Computed values

| crystal | case | method | remark | result |
|---|---|---|---|---|
| OCH3-functionalized α-cristobalite SiO2(101) (4.9 groups nm⁻²) | reaction BuSH → SBu* + H* (by S-H scission, opening one of the surface's Si-O bonds; BuSH = butanethiol), 1.63 nm² cell | r2SCAN+rVV10 | - | H–O separation at the saddle point for the bond that forms 0.99 angstrom; S–Si separation at the saddle point for the bond that forms 2.28 angstrom; d_TS(S–H) of the bond cleaved in the reaction 2.05 angstrom; d_TS(O–Si) of the bond cleaved in the reaction 2.15 angstrom; minimum possible magnitude of the transition state's imaginary frequency 44 cm⁻¹ |
| a-Al2O3 with a surface OH coverage of 7.2 per nm² | reaction AcOH → OAc* + H* (by O-H scission; AcOH = acetic acid), 1.11 nm² cell | r2SCAN+rVV10 | one patch of a glass that a learned potential made; the slab has a lower form | H–O separation at the saddle point for the bond that forms 1.15 angstrom; O–Al separation at the saddle point for the bond that forms 1.87 angstrom; d_TS(O–H) of the bond cleaved in the reaction 1.30 angstrom; minimum possible magnitude of the transition state's imaginary frequency 320 cm⁻¹ |
| amorphous HfO2 with 6.7 OH per nm² | reaction C5HF6O2* + H* → Hhfac at a full inhibitor layer of hexafluoroacetylacetone (enol) (bound by Hhfac + OH* → C5HO2F6* + H2O; 2.5 per nm²), 1.19 nm² cell | r2SCAN+rVV10 | one patch of a glass that a learned potential made | H–O separation at the saddle point for the bond that forms 1.00 angstrom; d_TS(O–H) of the bond cleaved in the reaction 2.18 angstrom; O-Hf interatomic distance at the TS geometry (min. of 3 bonds broken in the reaction) 2.42 angstrom; longest of the 3 scissile O–Hf bond lengths in the TS geometry 3.20 angstrom; minimum possible magnitude of the transition state's imaginary frequency 288 cm⁻¹; zero-point energy change from the reactant state to the transition state -0.04 eV |
| β-Si3N4(0001) with 6.0 OH/nm² and 6.0 NH/nm² | reaction O-H* + butanal → O-(butanal·H)*, 1.50 nm² cell | r2SCAN+rVV10 | an unconfirmed saddle; the slab has a lower form | H–O separation at the saddle point for the bond that forms 2.07 angstrom; C–O separation at the saddle point for the bond that forms 1.55 angstrom; d_TS(O–H) of the bond cleaved in the reaction 1.86 angstrom; minimum possible magnitude of the transition state's imaginary frequency 61 cm⁻¹ |